TiZr2C2 in #71, +3% equibiaxial strain in (001), other strain components zero by HSE12 -> calculated VBM–CBM gap 0.0 eV
CoPtSe4 in #10 by HSE06 -> calculated VBM–CBM gap 0.0 eV
In4GaB2P7 in #44 by TASK -> calculated VBM–CBM gap 0.8 eV
sulphur (S) in #136, P = 4 GPa by TASK -> calculated VBM–CBM gap 0.0 eV; vs lab value: S (orthorhombic, Fddd) at ambient pressure: band gap = 2.6 eV
SnPtS3Se in Pm by evGW0@r²SCAN -> calculated VBM–CBM gap 1.9 eV
Cu3AsTe4 in #31, +1.5% equibiaxial strain in (001), other strain components zero by PBEsol+D3 -> calculated VBM–CBM gap 0.0 eV
Ga3AlN4 in P3m1, -0.8% uniaxial strain along [0001] by HSE06@PBE -> calculated VBM–CBM gap 3.7 eV; vs lab value: Al0.25Ga0.75N (alloy, amorphous): optical gap = 4.1 eV (film, from transmission cutoff near 300 nm, UV-visible transmission)
Cu2CdSiTe4 in #40, [100]–[010] shear strain: +6.75% by r²SCAN0 -> calculated VBM–CBM gap 2.0 eV